First-principles data

Compound	System	Method	Remark	Result
a-InGaZnO₄	Zn atom (neighbours O at 2.02 and 2.09 Å; H at 1.63 and 1.70 Å; nearest metal Ga at 3.08 Å; 1.54 Å from the defect) at an O vacancy holding two H (charge 0; as two H on metals; the missing O was bonded to 1 Ga and 2 Zn; nearest metals Zn at 1.5 Å, Zn at 2.7 Å, Zn at 2.8 Å, Zn at 3.5 Å and Ga at 3.5 Å)	HSE06 on r2SCAN geometries	such values missed their lab check; a learned potential made the glass; the structure isn't a minimum in HSE06; includes a lasting rearrangement of the glass	QCC C_Q for Zn-67 14.4 MHz; EFG asymmetry parameter η 0.10
amorphous indium gallium zinc oxide with an atomic ratio of In:Ga:Zn = 1:1:2	Zn atom (bonded to 4 O; 3.90 Å from the defect) at an O vacancy holding one H (charge +1; as H on metal; the missing O was bonded to 2 In and 2 Zn; nearest metals Zn at 1.9 Å, In at 2.1 Å, In at 2.5 Å, Zn at 3.0 Å and Ga at 3.4 Å)	HSE06 on r2SCAN geometries	such values missed their lab check; a learned potential made the glass	QCC C_Q for Zn-67 -5.9 MHz
amorphous indium gallium zinc oxide with an atomic ratio of In:Ga:Zn = 1:1:4	Zn atom (bonded to 5 O; 3.78 Å from the defect) at an O vacancy holding one H (charge -1; as H on metal; the missing O was bonded to 1 In and 3 Zn; nearest metals Zn at 1.6 Å, Zn at 1.8 Å, In at 2.0 Å, Zn at 2.1 Å and Zn at 3.5 Å)	DFT-r2SCAN	such values missed their lab check; a learned potential made the glass; it may ionize in a larger cell; metals trap two of the electrons, and in HSE06 such forms are almost never as stable as charge +1	QCC C_Q for Zn-67 31.0 MHz; EFG asymmetry parameter η 0.61
a-GaZnO (Ga:Zn = 2:1)	Zn atom (bonded to 3 O at 1.84 to 1.90 Å), melt-quench model no. 2, without defects	LAK on r2SCAN geometries	such values missed their lab check; a learned potential made the glass	QCC C_Q for Zn-67 62.2 MHz
amorphous indium gallium zinc oxide with an atomic ratio of In:Ga:Zn = 2:1:2	Zn atom (bonded to 4 O at 1.93 to 2.10 Å), melt-quench model no. 2, without defects	r2SCAN with semicore states	such values missed their lab check; a learned potential made the glass	QCC C_Q for Zn-67 -17.7 MHz
amorphous In-Ga-Zn oxide (In:Ga:Zn = 1:3:6)	Zn atom (neighbours O at 1.88, 1.89 and 1.92 Å; nearest metal Ga at 3.00 Å; 2.76 Å from the defect) at an O vacancy (charge +2; the missing O was bonded to 1 In and 3 Zn; nearest metals Zn at 2.2 Å, In at 2.4 Å, Zn at 2.8 Å, Ga at 3.0 Å and Zn at 3.0 Å)	HSE06 on r2SCAN geometries	such values missed their lab check; a learned potential made the glass	QCC C_Q for Zn-67 55.5 MHz; EFG asymmetry parameter η 0.08
a-InZnO (In:Zn = 1:3)	Zn atom (bonded to 4 O; to 5 O without the defect; 2.45 Å from the defect) at an O vacancy (charge +2; the missing O was bonded to 2 In and 2 Zn; nearest metals Zn at 1.8 Å, Zn at 2.4 Å, In at 2.6 Å, Zn at 2.6 Å and In at 2.7 Å)	HSE06 on r2SCAN geometries	such values missed their lab check; a learned potential made the glass	QCC C_Q for Zn-67 21.9 MHz
amorphous Ga-Zn oxide (Ga:Zn = 1:1)	Zn atom (bonded to 4 O; 3.48 Å from the defect) at an O vacancy (charge 0; the missing O was bonded to 3 Ga; nearest metals Ga at 1.5 Å, Ga at 1.7 Å, Ga at 2.7 Å, Zn at 3.1 Å and Zn at 3.2 Å)	LAK on r2SCAN geometries	such values missed their lab check; a learned potential made the glass; the sign means little, as η is near 1	QCC C_Q for Zn-67 14.4 MHz